Computed values

[r2SCAN] SrPd2Si2 in Fddd: field gradient Vzz (Sr) = -3.10 ×10²¹ V/m², field gradient's asymmetry (Sr) = 0.70, quadrupole coupling size (Sr) = 22.9 MHz, highest NQR line (Sr) = 3.66 MHz, field gradient Vzz (Pd) = -4.59 ×10²¹ V/m², field gradient's asymmetry (Pd) = 0.89
[r2SCAN] Rb4AgPu3O12 in Im-3m: energy of formation = -2.33 eV per atom